Simulation summary

r2SCAN+rVV10 predicts that the reaction BH3(g) → BH2* + H* (dissociative adsorption) at the two atoms of one dimer (bare Si and bare Si) on clean Si(001)-(2×1) surface (surface cell area 2.36 nm²) (remark: this method missed its lab check on barriers) has an E$_{a}$ from the adsorbed state of 0.08 eV, an E$_{TS}$ − E(separated reactants) of -2.11 eV and a barrier for the reverse reaction of 0.03 eV. HSE06-D3(BJ)//r2SCAN+rVV10 gives the reaction O-SiH(NMe2)2* + H2O → O-SiH(NMe2)(OH)* + HNMe2 (co-reactant's ligand exchange; following O-H* + SiH(NMe2)3 → O-SiH(NMe2)2* + HNMe2; the grafted Si is bonded to one O of the surface) on amorphous SiO$_{2}$ with a surface OH concentration of 4.1 per nm² (surface cell area 1.45 nm²) (remark: r2SCAN+rVV10 missed its lab check on barriers; a higher saddle may lie on the way; one patch of a glass that a learned potential made) an E$_{a}$ from the adsorbed state of 0.57 eV, an E$_{TS}$ − E(separated reactants) of 0.06 eV and an overall reaction barrier, maximum energy rise from any state to a subsequent state, including product desorption of 0.57 eV. RPBE//r2SCAN+rVV10 predicts that the reaction HfCl3* → HfCl2* + Cl* (further dissociation; following HfCl4 → HfCl3* + Cl*; the grafted Hf is bonded to three N of the surface) on bare beta-Si$_{3}$N$_{4}$(0001) (surface cell area 1.50 nm²) (remark: not checked against measurements) has an E$_{a}$ of 0.82 eV and a barrier for the reverse reaction of 0.16 eV. r2SCAN+rVV10 gives the reaction Cl* + H* → HCl(g) (recombinative desorption) at the two atoms of one dimer (Si-Cl and Si-H) on Ge(001) 2×1 surface with the first layer replaced by Si, without co-adsorbates (surface cell area 2.56 nm²) (remark: this method missed its lab check on barriers; no saddle was found) an E$_{a}$ of 2.95 eV.